First-principles data

Formula; Space group; Case; Functional; Result
Ba2GaSe3; C2/m, #12; -; DFT-r2SCAN; "density 4.59 g/cm³; energy above competing phases 37 meV/atom; cohesive energy 4.21 eV/atom"
LiReO4; F-43m, #216; -; DFT-r2SCAN; magnetic moment 0.00 μB per atom
Au5SbS4; P4/mmm, #123; -; r2SCAN+rVV10; calculated band gap 0.00 eV
Pr2Cd6O8(O2); P21/c, #14; -; DFT-r2SCAN; "density 6.70 g/cm³; energy above competing phases 69 meV/atom"
VPdAs; P-62m; double counting: fixed, bands: r2scan, kelvin: 600; r2SCAN+DMFT at 600 K with a fixed double counting, paramagnetic; "paramagnet's gap by DMFT 0.0 eV; paramagnet's largest lasting local moment along one axis by DMFT 1.35 μB; largest instantaneous local moment along one axis by DMFT 2.30 μB"
ScVN2; I41/amd, #141; -; DFT-PBEsol; "density 5.32 g/cm³; energy above competing phases 157 meV/atom; states at Fermi level 0.54 per eV per atom"
Fe2PdAg; P4/nmm; -; DFT-r2SCAN; formation energy -0.07 eV per atom
BiSnTe3; P-31m; -; r2SCAN+rVV10; "shear modulus 12 GPa; Young's modulus 30 GPa"
PtInSi2; P21/m, #11; -; DFT-r2SCAN; formation energy -0.37 eV per atom
Ni5Pt7; P4/mmm; -; DFT-r2SCAN; "shear modulus 93 GPa; Young's modulus 247 GPa"
MnZnGe; P4/nmm; -; the learned potential PET-OMATPES, at its own relaxed structure and not DFT's; "volume in a learned potential, at its own relaxed structure 14.85 Å³ per atom; formation energy in a learned potential, at its own relaxed structures -0.112 eV per atom; energy above rivals in a learned potential, at its own relaxed structures 57 meV per atom"
CoGa2VTe6; P3m1; -; r2SCAN+rVV10; volume 27.1 Å³ per atom